Simulation summary

* V5Ga3 [I-4m2]: r²SCAN lattice constant a 3.669 Å, lattice constant c 16.20 Å
* Al8AsSb7 [P3m1], Ge substituting for Al (site 6 of 8), 1 in 32: r²SCAN lattice constant a 4.322 Å, lattice constant c 28.37 Å, mean distance from the doped site to its 4 nearest neighbours 2.661 Å, change in volume per atom 0.209 %
* Ru₉Zn₇Sb₈ [Fm3̄m, #225], tin-on-antimony substitution (Sn_Sb) (4-fold site), 1 in 8: r²SCAN lattice constant a 11.91 Å, mean distance from the doped site to its 4 nearest neighbours 2.655 Å, change in volume per atom 0.261 %
* silicon(IV) oxide [P6₃22, #182], lead-on-silicon substitution (Pb_Si), 1 in 12: HSE lattice constant a 5.127 Å, lattice constant c 8.693 Å, mean distance from the doped site to its 4 nearest neighbours 2.000 Å, change in volume per atom 3.551 %
* NbMoCo₆ [Pmm2, #25], iron-on-molybdenum substitution (Fe_Mo), 1 in 4: r²SCAN lattice constant a 4.165 Å, lattice constant b 4.988 Å, lattice constant c 4.566 Å, mean distance from the doped site to its 12 nearest neighbours 2.554 Å, change in volume per atom -0.194 %
* Fe2Pd9Bi [P4/mmm], Co substituting for Pd (site 4 of 4), 1 in 18: r²SCAN lattice constant a 3.940 Å, lattice constant c 11.77 Å, mean distance from the doped site to its 12 nearest neighbours 2.776 Å, change in volume per atom -0.809 %
* TaIrSi [Pnma, #62], vanadium-on-tantalum substitution, 1 in 8: r²SCAN lattice constant a 6.378 Å, lattice constant b 3.775 Å, lattice constant c 7.255 Å, mean distance from the doped site to its 15 nearest neighbours 2.926 Å, change in volume per atom -0.782 %
* CsH₂I [Pmmn, #59], chlorine-on-iodine substitution (Cl_I), 1 in 8: r²SCAN lattice constant a 5.414 Å, lattice constant b 5.602 Å, lattice constant c 8.157 Å, mean distance from the doped site to its 2 nearest neighbours 2.656 Å, change in volume per atom -2.205 %
* Co2Ni3Cu2 [I4mm]: GGA-PBEsol lattice constant a 2.460 Å, lattice constant c 24.63 Å, density 9.383 g/cm³, mean distance to the nearest neighbour 2.437 Å, shortest distance between two atoms 2.423 Å
* Pd₅S₂ [P1̄, #2]: r²SCAN lattice constant a 5.488 Å, lattice constant b 5.828 Å, lattice constant c 7.352 Å
* TaNbMo5P7 [P3m1]: r²SCAN lattice constant a 3.259 Å, lattice constant c 22.56 Å
* tetradymite-type Sb₂SeTe₂ [R3̄m, #166], arsenic-on-antimony substitution (As_Sb), 12.5% As: HSE06+D3 lattice constant a 4.150 Å, lattice constant c 30.11 Å, mean distance from the doped site to its 6 nearest neighbours 2.906 Å, change in volume per atom -1.496 %
* CdHg₂STe₂ [Imm2, #44]: r²SCAN lattice constant a 4.500 Å, lattice constant b 4.508 Å, lattice constant c 18.91 Å
* dimagnesium silicate [P3̄m1, #164], gallium-on-magnesium substitution (Ga_Mg) (site 1 of 2), 1 in 12: r²SCAN lattice constant a 5.991 Å, lattice constant c 4.777 Å, mean distance from the doped site to its 6 nearest neighbours 2.292 Å, change in volume per atom 1.761 %
* Rb₂FeF₅ [P4/mmm, #123]: r²SCAN (remark: not the ground state) lattice constant a 6.182 Å, lattice constant c 3.964 Å
* Rh₂PtNi [P4/mmm, #123], iridium-on-platinum substitution (Ir_Pt), 1 in 8: GGA-PBEsol lattice constant a 3.743 Å, lattice constant c 3.775 Å, mean distance from the doped site to its 12 nearest neighbours 2.634 Å, change in volume per atom -0.204 %